Relaxed structures from a DFT study of these cases:
- an O vacancy with added N near the interface of orthorhombic Hf0.5Zr0.5O2(100) on amorphous Al2O3
- an O vacancy near the interface of orthorhombic Hf0.5Zr0.5O2(100) on amorphous Al2O3

They can include metastable forms and reference structures, such as a clean host or a free molecule. Learned potentials proposed many of the starting structures, and made any amorphous part.

A periodic cell (Al54Hf25NO180Zr25, charge +2, net moment 1 μB), relaxed in HSE06:
285
Lattice="11.3069 0 0 0.0483 11.343 0 0 0 24.4208" pbc="T T T"
O 6.21 1.589 0.112
O 7.103 3.966 0.096
O 3.621 8.178 0.116
O 7.524 8.677 0.092
O 4.485 10.769 0.095
O 1.39 3.39 0.19
O 4.694 4.49 0.228
O 8.623 6.111 0.167
O 10.068 10.079 0.384
O 8.934 2.184 0.455
O 11.128 6.461 0.517
O 1.797 10.992 0.527
Zr 6.404 11.106 0.939
Zr 4.142 6.382 1.045
Zr 1.905 1.632 1.145
Zr 8.863 4.267 1.147
Zr 11.091 8.319 1.219
Hf 1.071 5.07 1.417
Hf 9.857 0.624 1.542
Hf 5.536 3.045 1.462
Hf 7.541 7.224 1.491
Hf 3.235 9.735 1.457
O 3.771 1.827 1.822
O 8.148 10.961 1.963
O 10.639 4.052 2.076
O 1.522 8.621 2.072
O 5.912 6.205 2.232
O 9.435 7.941 2.416
O 0.399 1.157 2.495
O 2.785 5.661 2.524
O 5.067 10.235 2.477
O 7.296 3.431 2.577
O 6.048 1.228 2.707
O 3.84 8.02 2.735
O 1.612 3.415 2.796
O 8.353 5.686 2.79
O 10.542 10.31 2.864
O 0.365 6.43 3.094
O 7.082 8.565 3.095
O 2.632 10.967 3.118
O 9.38 1.792 3.195
O 4.869 3.967 3.213
Zr 4.33 0.66 3.709
Zr 8.774 9.679 3.683
Zr 11.128 2.911 3.768
Zr 6.572 5.151 3.845
Zr 2.095 7.448 3.771
Hf 7.543 1.87 4.061
Hf 3.058 4.108 4.102
Hf 9.866 6.398 4.058
Hf 5.308 8.678 4.075
Hf 0.787 10.917 4.088
O 3.176 2.046 4.642
O 7.716 11.14 4.632
O 10.002 4.369 4.665
O 5.437 6.643 4.702
O 0.939 8.885 4.652
O 0.142 1.307 5.128
O 2.401 5.853 5.12
O 9.202 8.13 5.084
O 4.678 10.42 5.135
O 6.925 3.564 5.185
O 5.795 1.328 5.362
O 1.297 3.575 5.405
O 8.081 5.86 5.374
O 3.538 8.156 5.38
O 10.368 10.398 5.432
O 8.84 2.069 5.81
O 4.331 4.331 5.838
O 11.116 6.61 5.804
O 6.607 8.892 5.801
O 2.078 11.117 5.847
Zr 1.937 1.814 6.387
Zr 8.732 4.117 6.382
Zr 4.213 6.395 6.382
Zr 10.994 8.658 6.371
Zr 6.497 10.932 6.361
Hf 9.971 0.651 6.696
Hf 5.48 2.908 6.717
Hf 0.948 5.175 6.696
Hf 7.744 7.453 6.69
Hf 3.248 9.726 6.737
O 3.77 1.748 7.315
O 10.559 4.043 7.301
O 6.06 6.308 7.252
O 1.51 8.64 7.314
O 8.305 10.857 7.295
O 0.442 1.14 7.736
O 2.708 5.701 7.697
O 7.243 3.458 7.751
O 9.503 7.992 7.759
O 5.041 10.241 7.839
O 6.14 1.19 8.008
O 1.589 3.423 8.039
O 8.43 5.712 7.99
O 3.883 7.985 7.987
O 10.629 10.229 8.021
O 9.393 1.832 8.452
O 4.894 4.032 8.481
O 0.357 6.335 8.455
O 7.152 8.557 8.454
O 2.688 10.831 8.546
Zr 4.389 0.634 9.021
Zr 11.074 2.931 9.01
Zr 6.607 5.214 8.99
Zr 2.099 7.408 8.966
Zr 8.836 9.742 9.019
Hf 3.084 4.046 9.325
Hf 9.852 6.437 9.335
Hf 0.789 10.856 9.268
Hf 7.582 1.948 9.358
Hf 5.356 8.635 9.383
O 5.371 6.601 9.836
O 3.191 2.006 9.921
O 7.767 11.242 9.929
O 10.059 4.437 10.006
O 0.935 8.833 9.96
O 2.438 5.764 10.216
O 0.148 1.249 10.286
O 7.042 3.675 10.328
O 9.262 8.176 10.431
O 8.044 5.971 10.558
O 3.496 8.094 10.621
O 10.345 10.457 10.633
O 5.773 1.421 10.658
O 1.283 3.534 10.695
O 4.693 10.403 10.65
O 6.715 8.951 10.995
O 8.884 2.123 11.122
O 4.327 4.25 11.231
O 11.072 6.679 11.221
O 1.961 10.959 11.229
Zr 1.862 1.652 11.465
Zr 4.094 6.289 11.578
Zr 11.01 8.765 11.615
Zr 6.632 10.974 11.616
Zr 8.598 4.242 11.651
Hf 0.778 5.099 11.881
Hf 7.814 7.492 11.949
Hf 10.045 0.769 12.039
Hf 3.197 9.579 11.974
Hf 5.304 2.738 12.249
O 5.904 6.692 12.394
O 8.51 10.867 12.635
O 3.373 1.959 12.733
O 10.424 4.178 12.661
O 2.328 6.035 12.68
O 1.44 8.629 12.818
O 0.423 1.688 12.896
O 7.109 3.387 12.969
O 6.001 0.906 13.149
O 8.287 5.818 13.14
O 9.497 8.193 13.198
O 3.854 7.803 13.343
O 10.968 10.372 13.278
O 6.043 9.835 13.509
N 6.798 8.7 13.59
O 9.484 1.97 13.838
O 1.362 3.938 13.832
Al 10.983 3.018 13.932
O 3.074 10.343 13.876
Al 5.475 7.43 14.037
Al 9.298 9.896 13.999
Al 2.829 2.886 14.144
O 4.399 3.702 14.143
Al 2.144 7.159 14.071
Al 1.274 9.901 14.249
Al 7.949 2.635 14.315
O 0.313 6.429 14.506
Al 6.485 0.097 14.7
Al 7.716 5.584 14.789
Al 10.127 7.36 14.758
O 5.936 5.881 14.855
Al 4.194 9.804 15.195
O 8.047 10.473 15.183
Al 4.437 5.005 15.278
O 2.796 5.787 15.272
O 1.797 8.433 15.308
O 7.083 1.612 15.383
O 8.182 4.014 15.404
Al 0.994 4.982 15.404
O 10.281 9.019 15.428
O 2.22 2.181 15.529
O 10.853 3.86 15.588
O 5.144 8.301 15.581
O 8.841 6.619 15.707
O 0.89 10.968 15.659
O 5.191 11.149 15.804
Al 1.664 0.962 16.547
Al 9.429 3.867 16.697
O 3.254 9.951 16.669
Al 11.145 9.963 16.66
Al 8.288 10.215 16.924
O 4.401 4.794 17.018
Al 2.291 8.586 17.033
Al 7.372 1.876 17.084
Al 6.098 8.071 17.092
O 1.216 5.231 17.227
O 9.119 2.216 17.296
O 7.844 8.564 17.311
O 6.645 6.381 17.451
O 9.87 10.809 17.46
Al 4.406 11.037 17.525
Al 2.944 5.607 17.622
O 7.337 0.198 17.697
O 6.502 3.172 17.695
Al 8.565 6.834 17.688
O 2.862 0.744 17.832
O 0.461 1.302 17.804
O 3.174 7.325 17.818
Al 5.957 4.766 17.909
O 0.807 9.133 17.862
O 9.064 5.039 17.961
O 5.371 9.399 17.97
O 10.347 7.149 18.245
Al 10.092 1.086 18.329
Al 0.216 5.843 18.582
O 5.126 0.352 18.987
Al 1.68 1.08 19.186
Al 0.069 8.305 19.328
Al 6.932 0.102 19.422
O 3.143 5.323 19.398
O 1.244 6.97 19.478
O 5.899 4.854 19.666
O 8.015 6.763 19.704
Al 5.045 9.172 19.657
O 10.238 2.143 19.8
O 1.715 2.829 19.775
O 10.886 4.74 19.791
Al 3.086 7.221 19.832
O 8.883 0.197 19.896
O 5.043 7.433 19.881
O 3.267 9.162 19.886
Al 9.081 5.122 19.974
O 0.566 11.17 20.004
O 9.851 8.883 20.146
O 8.141 3.701 20.326
Al 3.09 3.846 20.314
Al 6.343 6.386 20.334
Al 4.474 1.057 20.449
O 6.876 1.61 20.352
O 4.489 2.809 20.395
Al 0.125 3.212 20.434
O 6.447 10.04 20.356
O 2.806 0.503 20.484
Al 8.645 1.99 20.634
Al 6.313 3.342 20.557
Al 10.29 10.566 20.665
Al 2.08 10.217 20.756
O 0.843 8.916 20.978
Al 8.921 7.685 21.152
O 9.335 5.987 21.576
O 3.052 7.161 21.822
O 5.012 0.289 21.974
O 2.533 4.286 21.979
O 7.749 8.698 22.028
O 0.236 2.773 22.143
O 6.436 6.223 22.077
Al 6.33 10.301 22.111
O 6.286 3.49 22.34
O 8.77 2.046 22.399
Al 0.275 8.11 22.424
O 2.787 10.094 22.431
O 10.289 10.56 22.412
O 0.475 6.354 22.454
O 5.304 8.885 22.533
Al 2.131 5.898 22.661
Al 3.604 8.555 22.81
Al 1.802 2.979 22.949
O 9.87 7.983 22.908
Al 3.647 0.139 23.109
Al 6.594 7.765 23.094
Al 10.065 6.002 23.302
O 2.732 1.592 23.408
Al 10.2 2.476 23.415
Al 6.067 4.967 23.423
Al 8.841 9.574 23.408
O 7.431 10.867 23.396
Al 7.368 2.474 23.466
O 10.034 4.226 23.791
O 0.807 8.944 23.843
Al 0.233 10.681 23.826
O 11.127 1.1 24.246
O 5.92 6.68 24.326
O 2.417 5.832 24.387

A periodic cell (Al54Hf25NO180Zr25, charge +1), relaxed in HSE06:
285
Lattice="11.3069 0 0 0.0483 11.343 0 0 0 24.4208" pbc="T T T"
O 6.206 1.591 0.108
O 7.103 3.965 0.09
O 3.62 8.175 0.114
O 7.533 8.663 0.086
O 4.479 10.772 0.092
O 1.387 3.387 0.183
O 4.693 4.488 0.225
O 8.627 6.103 0.17
O 10.068 10.072 0.386
O 8.931 2.182 0.455
O 11.13 6.453 0.514
O 1.793 10.99 0.523
Zr 6.399 11.11 0.94
Zr 4.142 6.382 1.043
Zr 1.903 1.629 1.141
Zr 8.861 4.262 1.15
Zr 11.09 8.309 1.217
Hf 1.073 5.065 1.416
Hf 9.854 0.622 1.543
Hf 5.534 3.047 1.463
Hf 7.543 7.22 1.491
Hf 3.233 9.735 1.455
O 3.768 1.831 1.815
O 8.143 10.961 1.956
O 10.639 4.052 2.074
O 1.519 8.623 2.069
O 5.912 6.202 2.229
O 9.435 7.939 2.416
O 0.397 1.159 2.492
O 2.784 5.661 2.521
O 5.065 10.236 2.471
O 7.293 3.432 2.575
O 6.045 1.231 2.707
O 3.837 8.021 2.732
O 1.61 3.418 2.796
O 8.351 5.686 2.794
O 10.532 10.318 2.872
O 0.363 6.432 3.091
O 7.079 8.565 3.087
O 2.629 10.971 3.111
O 9.377 1.796 3.192
O 4.867 3.969 3.211
Zr 4.326 0.663 3.712
Zr 8.768 9.677 3.687
Zr 11.126 2.913 3.772
Zr 2.092 7.452 3.775
Zr 6.57 5.153 3.852
Hf 7.542 1.873 4.067
Hf 3.057 4.111 4.107
Hf 9.866 6.398 4.064
Hf 5.306 8.68 4.075
Hf 0.784 10.921 4.093
O 3.173 2.05 4.634
O 0.938 8.887 4.65
O 7.717 11.145 4.625
O 10.002 4.37 4.667
O 5.435 6.646 4.698
O 0.138 1.311 5.125
O 2.398 5.856 5.119
O 9.2 8.133 5.083
O 4.676 10.423 5.123
O 6.923 3.568 5.186
O 5.795 1.331 5.362
O 1.298 3.579 5.409
O 8.083 5.861 5.379
O 3.537 8.158 5.376
O 10.374 10.401 5.444
O 8.837 2.072 5.813
O 4.332 4.337 5.834
O 11.115 6.613 5.804
O 6.611 8.896 5.788
O 2.078 11.125 5.835
Zr 1.932 1.818 6.396
Zr 8.729 4.119 6.397
Zr 4.207 6.4 6.388
Zr 10.988 8.662 6.385
Zr 6.499 10.935 6.366
Hf 9.967 0.654 6.712
Hf 5.478 2.912 6.725
Hf 0.942 5.179 6.709
Hf 7.743 7.459 6.696
Hf 3.243 9.734 6.734
O 6.056 6.314 7.249
O 3.767 1.758 7.301
O 10.554 4.044 7.308
O 1.504 8.651 7.311
O 8.302 10.862 7.293
O 0.44 1.148 7.734
O 2.704 5.709 7.698
O 7.24 3.463 7.758
O 9.502 7.996 7.76
O 5.036 10.248 7.813
O 6.139 1.194 8.008
O 1.581 3.431 8.044
O 8.424 5.721 7.999
O 3.871 7.995 7.983
O 10.619 10.243 8.04
O 7.148 8.57 8.435
O 9.39 1.837 8.459
O 4.886 4.035 8.476
O 0.35 6.347 8.454
O 2.683 10.838 8.524
Zr 4.389 0.637 9.025
Zr 11.075 2.926 9.029
Zr 6.598 5.222 9
Zr 2.095 7.422 8.979
Zr 8.822 9.753 9.05
Hf 3.08 4.048 9.34
Hf 9.847 6.456 9.35
Hf 0.802 10.837 9.286
Hf 7.578 1.94 9.38
Hf 5.352 8.646 9.375
O 5.352 6.606 9.821
O 3.179 2.005 9.909
O 0.902 8.824 9.944
O 7.77 11.245 9.94
O 10.061 4.452 10.011
O 2.414 5.775 10.215
O 0.162 1.233 10.288
O 7.03 3.681 10.341
O 9.256 8.185 10.439
O 8.028 5.991 10.564
O 3.498 8.119 10.639
O 4.709 10.42 10.576
O 5.759 1.435 10.652
O 1.279 3.523 10.702
O 10.354 10.455 10.661
O 6.71 8.95 10.959
O 8.894 2.138 11.122
O 4.304 4.265 11.204
O 11.064 6.681 11.233
O 2.043 10.937 11.235
Zr 1.875 1.614 11.476
Zr 4.069 6.3 11.58
Zr 11.026 8.765 11.641
Zr 8.595 4.268 11.657
Zr 6.581 10.973 11.671
Hf 0.767 5.091 11.882
Hf 10.031 0.764 12.049
Hf 7.757 7.52 11.96
Hf 3.363 9.599 12.059
Hf 5.319 2.771 12.236
O 5.88 6.673 12.377
O 3.382 1.988 12.725
O 10.417 4.176 12.667
O 2.312 6.022 12.687
O 8.492 10.876 12.651
O 1.472 8.641 12.81
O 0.42 1.679 12.895
O 7.12 3.425 12.97
O 5.999 0.996 13.145
O 8.29 5.838 13.14
O 9.452 8.213 13.207
O 10.961 10.361 13.292
O 3.837 7.777 13.36
N 5.826 9.874 13.474
O 6.768 8.709 13.567
O 9.482 1.97 13.837
O 1.357 3.929 13.846
Al 10.981 3.011 13.931
O 3.039 10.391 13.906
Al 5.503 7.495 13.996
Al 9.28 9.902 14.016
Al 2.842 2.899 14.147
O 4.394 3.75 14.121
Al 2.121 7.177 14.057
Al 1.29 9.909 14.246
Al 7.94 2.631 14.307
O 0.284 6.421 14.483
Al 6.476 0.067 14.659
Al 7.709 5.586 14.782
O 5.945 5.919 14.829
Al 10.106 7.363 14.752
Al 4.345 9.851 15.091
O 8.056 10.486 15.197
Al 4.441 5.058 15.252
O 2.778 5.803 15.286
O 1.728 8.424 15.305
O 7.096 1.594 15.366
O 8.169 4.015 15.4
Al 0.978 4.99 15.396
O 10.249 9.01 15.449
O 2.261 2.163 15.531
O 10.845 3.857 15.586
O 5.199 8.291 15.575
O 8.841 6.605 15.715
O 0.876 10.964 15.664
O 5.226 11.216 15.85
Al 1.679 0.942 16.534
O 3.317 9.926 16.569
Al 9.416 3.868 16.686
Al 11.151 9.938 16.659
Al 8.301 10.213 16.924
O 4.414 4.813 16.992
Al 2.322 8.604 16.985
Al 7.362 1.857 17.064
Al 6.122 8.065 17.076
O 1.207 5.225 17.221
O 9.115 2.214 17.279
O 7.864 8.561 17.324
O 6.661 6.372 17.452
O 9.888 10.802 17.478
Al 4.415 11.009 17.496
Al 2.941 5.614 17.583
O 7.361 0.194 17.714
O 6.503 3.159 17.692
Al 8.574 6.829 17.679
O 2.849 0.677 17.835
O 0.476 1.323 17.79
O 3.16 7.33 17.812
Al 5.962 4.758 17.893
O 0.838 9.132 17.86
O 9.067 5.032 17.964
O 5.382 9.379 17.967
O 10.356 7.144 18.242
Al 10.108 1.098 18.288
Al 0.219 5.833 18.582
O 5.122 0.328 18.98
Al 1.68 1.062 19.178
Al 0.086 8.302 19.319
Al 6.93 0.087 19.425
O 3.142 5.312 19.369
O 1.242 6.955 19.489
Al 5.045 9.164 19.648
O 5.902 4.846 19.655
O 8.018 6.754 19.708
O 10.228 2.118 19.787
O 1.712 2.814 19.77
O 10.884 4.723 19.787
Al 3.085 7.214 19.809
O 8.854 0.174 19.944
O 5.038 7.423 19.881
O 3.269 9.155 19.884
Al 9.079 5.108 19.969
O 0.564 11.162 20
O 9.864 8.87 20.146
O 8.142 3.685 20.324
Al 3.083 3.841 20.295
Al 6.342 6.378 20.325
Al 4.477 1.048 20.437
O 6.858 1.602 20.352
O 4.483 2.802 20.383
Al 0.117 3.189 20.421
O 6.439 10.027 20.362
O 2.805 0.499 20.487
Al 6.309 3.334 20.547
Al 8.635 1.966 20.631
Al 10.283 10.56 20.661
Al 2.084 10.21 20.752
O 0.853 8.909 20.978
Al 8.925 7.674 21.144
O 9.338 5.976 21.575
O 3.057 7.152 21.82
O 5.011 0.287 21.971
O 2.528 4.279 21.967
O 7.756 8.687 22.025
O 0.229 2.762 22.135
O 6.435 6.217 22.071
Al 6.326 10.298 22.111
O 6.278 3.488 22.332
O 8.762 2.041 22.398
Al 0.277 8.105 22.42
O 2.789 10.087 22.429
O 10.293 10.547 22.412
O 0.478 6.348 22.453
O 5.308 8.88 22.541
Al 2.133 5.891 22.654
Al 3.607 8.546 22.805
Al 1.796 2.973 22.939
O 9.873 7.971 22.91
Al 3.644 0.136 23.101
Al 6.599 7.757 23.089
Al 10.067 5.995 23.299
O 2.726 1.588 23.402
Al 10.194 2.47 23.412
Al 6.064 4.965 23.418
Al 8.842 9.564 23.405
O 7.427 10.857 23.398
Al 7.36 2.474 23.459
O 10.033 4.219 23.79
O 0.807 8.937 23.842
Al 0.231 10.673 23.826
O 11.12 1.094 24.244
O 5.92 6.675 24.322
O 2.418 5.825 24.383

A periodic cell (Al54Hf25NO180Zr25, net moment 1 μB), relaxed in HSE06:
285
Lattice="11.3069 0 0 0.0483 11.343 0 0 0 24.4208" pbc="T T T"
O 6.205 1.599 0.096
O 7.111 3.965 0.054
O 3.616 8.175 0.118
O 7.539 8.671 0.104
O 4.481 10.78 0.095
O 1.382 3.393 0.17
O 4.702 4.494 0.231
O 8.629 6.104 0.17
O 10.075 10.072 0.392
O 8.978 2.186 0.492
O 11.135 6.458 0.515
O 1.806 10.99 0.52
Zr 6.409 11.114 0.944
Zr 1.909 1.639 1.133
Zr 8.868 4.249 1.148
Zr 4.145 6.384 1.055
Zr 11.101 8.312 1.229
Hf 1.075 5.065 1.417
Hf 5.538 3.045 1.464
Hf 7.554 7.211 1.503
Hf 3.245 9.733 1.46
Hf 9.867 0.618 1.55
O 3.775 1.831 1.804
O 8.152 10.962 1.96
O 10.646 4.054 2.08
O 1.535 8.613 2.074
O 5.925 6.188 2.237
O 9.448 7.926 2.418
O 0.413 1.147 2.489
O 2.794 5.649 2.521
O 5.083 10.221 2.463
O 7.304 3.417 2.563
O 6.05 1.224 2.707
O 3.853 8.008 2.735
O 1.622 3.407 2.788
O 8.364 5.672 2.796
O 10.55 10.297 2.874
O 0.379 6.421 3.093
O 7.098 8.553 3.097
O 2.646 10.954 3.115
O 9.395 1.78 3.209
O 4.879 3.957 3.213
Zr 4.344 0.638 3.723
Zr 8.791 9.658 3.705
Zr 11.145 2.895 3.778
Zr 2.11 7.433 3.785
Zr 6.589 5.133 3.861
Hf 7.559 1.847 4.076
Hf 3.072 4.088 4.113
Hf 9.883 6.372 4.073
Hf 5.327 8.653 4.085
Hf 0.801 10.899 4.1
O 3.192 2.028 4.63
O 7.734 11.122 4.63
O 10.02 4.345 4.67
O 5.456 6.622 4.706
O 0.957 8.867 4.653
O 0.154 1.287 5.125
O 2.417 5.831 5.12
O 9.221 8.106 5.084
O 4.695 10.395 5.115
O 6.941 3.539 5.184
O 5.814 1.3 5.376
O 1.321 3.549 5.41
O 8.101 5.834 5.378
O 3.562 8.126 5.381
O 10.386 10.373 5.445
O 8.85 2.037 5.824
O 4.353 4.305 5.838
O 11.136 6.581 5.804
O 6.634 8.867 5.795
O 2.099 11.098 5.829
Zr 1.954 1.789 6.405
Zr 8.748 4.088 6.411
Zr 4.229 6.366 6.405
Zr 11.009 8.633 6.401
Zr 6.512 10.902 6.388
Hf 9.981 0.62 6.724
Hf 5.494 2.877 6.746
Hf 0.962 5.147 6.722
Hf 7.763 7.425 6.711
Hf 3.258 9.7 6.74
O 3.782 1.727 7.305
O 10.579 3.996 7.309
O 6.079 6.272 7.255
O 1.532 8.603 7.303
O 8.314 10.836 7.314
O 0.458 1.117 7.731
O 2.73 5.672 7.702
O 7.264 3.418 7.761
O 9.524 7.96 7.757
O 5.05 10.21 7.793
O 6.142 1.158 8.042
O 8.45 5.678 7.983
O 3.895 7.961 7.999
O 10.643 10.209 8.037
O 1.609 3.395 8.055
O 0.383 6.305 8.443
O 7.171 8.528 8.45
O 9.408 1.778 8.482
O 4.905 3.989 8.486
O 2.695 10.816 8.498
Zr 4.394 0.579 9.049
Zr 11.111 2.866 9.049
Zr 6.63 5.162 9.011
Zr 2.122 7.384 9.005
Zr 8.849 9.718 9.076
Hf 9.887 6.394 9.35
Hf 0.83 10.809 9.299
Hf 7.609 1.855 9.421
Hf 3.104 4.001 9.365
Hf 5.382 8.58 9.398
O 5.383 6.541 9.823
O 3.206 1.965 9.94
O 0.943 8.808 9.923
O 10.093 4.375 10.005
O 7.729 11.176 9.979
O 2.453 5.732 10.231
O 0.202 1.191 10.3
O 7.026 3.593 10.35
O 9.303 8.122 10.41
O 8.075 5.878 10.533
O 4.747 10.338 10.513
O 10.326 10.431 10.634
O 5.749 1.347 10.725
O 1.316 3.476 10.719
O 3.53 8.064 10.66
O 6.773 8.905 11
O 8.905 2.046 11.157
O 4.358 4.231 11.227
O 11.129 6.619 11.169
O 2.112 10.919 11.2
Zr 1.883 1.555 11.524
Zr 4.093 6.275 11.629
Zr 8.62 4.176 11.655
Zr 11.064 8.752 11.652
Zr 6.525 10.867 11.711
Hf 0.791 5.052 11.88
Hf 7.86 7.442 11.938
Hf 3.403 9.537 12.121
Hf 10.022 0.633 12.151
Hf 5.33 2.736 12.229
O 5.89 6.805 12.335
O 10.443 4.139 12.666
O 2.337 5.934 12.724
O 8.457 10.731 12.686
O 3.416 1.97 12.759
O 1.502 8.548 12.795
O 0.395 1.651 12.923
O 7.106 3.395 12.97
O 8.298 5.743 13.104
O 9.691 8.075 13.129
O 11.087 10.351 13.141
O 6.118 0.921 13.22
O 5.223 9.799 13.197
O 3.812 7.696 13.418
N 7.386 8.349 13.846
O 9.434 1.977 13.902
Al 10.968 2.987 13.946
O 1.364 3.874 13.909
Al 5.604 7.71 13.926
O 2.879 10.434 13.904
O 4.404 3.784 14.137
Al 2.106 7.16 14.05
Al 8.774 9.592 14.074
Al 2.879 2.892 14.183
Al 1.201 9.912 14.202
Al 7.924 2.721 14.361
O 0.312 6.38 14.487
Al 10.175 7.363 14.743
Al 6.426 0.336 14.847
Al 7.683 5.717 14.754
O 5.924 6.035 14.802
Al 4.224 9.934 15.012
Al 4.461 5.141 15.217
O 1.611 8.426 15.294
O 7.87 10.64 15.269
O 8.118 4.133 15.414
Al 0.971 4.967 15.407
O 2.758 5.805 15.353
O 10.077 9.058 15.41
O 6.98 1.837 15.502
O 5.208 8.471 15.509
O 2.347 2.094 15.551
O 10.816 3.869 15.593
O 0.788 10.975 15.646
O 8.902 6.618 15.725
O 5.102 11.287 15.812
Al 1.676 0.895 16.518
O 3.241 9.954 16.535
Al 11.039 9.965 16.607
Al 9.384 3.983 16.663
O 4.439 4.884 16.97
Al 6.12 8.15 16.993
Al 2.23 8.641 16.954
Al 8.231 10.316 16.963
Al 7.335 1.994 17.194
O 1.167 5.232 17.23
O 9.09 2.323 17.274
O 7.855 8.641 17.319
O 6.651 6.464 17.429
Al 2.918 5.66 17.497
O 9.835 10.896 17.469
Al 4.354 11.001 17.498
Al 8.556 6.888 17.671
O 7.32 0.303 17.767
O 0.485 1.381 17.758
O 3.093 7.379 17.784
O 0.737 9.166 17.823
O 2.806 0.646 17.864
O 6.463 3.236 17.901
Al 5.94 4.865 17.918
O 5.348 9.417 17.931
O 8.998 5.085 17.983
Al 10.126 1.202 18.202
O 10.329 7.159 18.258
Al 0.207 5.854 18.597
O 5.069 0.303 19.005
Al 1.651 1.082 19.182
O 3.103 5.343 19.314
Al 0.049 8.337 19.313
Al 6.894 0.105 19.477
O 1.21 6.993 19.495
Al 4.997 9.216 19.616
O 5.859 4.945 19.682
O 7.983 6.808 19.723
O 10.181 2.096 19.771
O 1.667 2.836 19.759
O 10.845 4.724 19.773
Al 3.053 7.242 19.771
O 3.221 9.198 19.847
O 4.99 7.478 19.877
Al 9.037 5.137 19.959
O 0.53 11.185 19.993
O 8.749 0.16 20.065
O 9.837 8.9 20.147
O 4.442 2.836 20.337
O 8.119 3.697 20.317
Al 3.042 3.878 20.256
Al 4.446 1.079 20.447
O 6.795 1.634 20.368
Al 0.068 3.188 20.411
Al 6.309 6.464 20.351
O 6.402 10.018 20.365
O 2.767 0.538 20.514
Al 6.27 3.383 20.477
Al 8.585 1.966 20.644
Al 10.243 10.592 20.671
Al 2.056 10.237 20.754
O 0.828 8.937 20.98
Al 8.908 7.698 21.15
O 9.321 5.993 21.567
O 3.036 7.17 21.814
O 2.498 4.292 21.945
O 4.997 0.3 21.973
O 7.743 8.713 22.039
O 0.197 2.754 22.123
O 6.423 6.261 22.087
Al 6.314 10.298 22.116
O 6.226 3.531 22.289
O 8.725 2.067 22.413
Al 0.268 8.114 22.416
O 2.783 10.092 22.424
O 10.29 10.559 22.423
O 0.465 6.357 22.451
O 5.297 8.892 22.568
Al 2.123 5.902 22.652
Al 3.594 8.55 22.809
Al 1.773 2.975 22.919
O 9.864 7.983 22.903
Al 3.634 0.14 23.108
Al 6.596 7.783 23.118
Al 10.058 6 23.297
O 2.717 1.598 23.393
Al 7.281 2.505 23.395
Al 10.174 2.469 23.427
Al 6.055 4.988 23.414
Al 8.842 9.577 23.413
O 7.417 10.863 23.405
O 10.035 4.224 23.784
O 0.807 8.937 23.842
Al 0.236 10.675 23.829
O 11.131 1.092 24.237
O 5.922 6.687 24.341
O 2.424 5.828 24.379
